DFT results

At the LDA level, CaSnGeP2 (space group R3m) (remark: doubtful: it includes the strain energy of another functional's geometry) shows an energy of mixing ΔE_mix (reference states: CaGe₂P₂ and CaSn₂P₂, both in space group R3̄m) of 4.209 meV atom⁻¹.